Simulation summary

According to HSE06, an O vacancy with added 2 H near the interface of SiO2 on relaxed Si0.5Ge0.5(001) (0.0 Å from interface 1 on the amorphous SiO2 side) (remark: one site in one model; not checked against measurements) has a binding energy (positive if bound) relative to 2 separate atoms of interstitial H 8.6 Å into the Si0.5Ge0.5 (Fermi level at the VBM of Si0.5Ge0.5) of 2.18 eV, a binding energy (positive if bound) relative to 2 separate atoms of interstitial H 8.6 Å into the Si0.5Ge0.5 (Fermi level at mid-gap of Si0.5Ge0.5) of 2.73 eV and a binding energy (positive if bound) relative to 2 separate atoms of interstitial H 8.6 Å into the Si0.5Ge0.5 (Fermi level at the CBM of Si0.5Ge0.5) of 1.80 eV.